First-principles data

PBEsol run on monoclinic intermetallic La4Pd2Ag5 (P2/m), (100) facet, 7.4-Å-thick slab finished: WF = 3.88 eV
LDA run on rhombohedral intermetallic Ru4Ir (R-3m), (10-11) facet, 9.2-Å-thick slab finished: WF = 4.70 eV
r²SCAN run on tetragonal intermetallic MoAl (P4/nmm), (100) facet, 8.0-Å-thick slab finished: WF = 4.08 eV
HSE06 run on tantalum tin selenide TaSn2Se6, neutral Se antisite on the Sn site (Se_Sn) in a sheet, 27-atom supercell finished: WF = 5.18 eV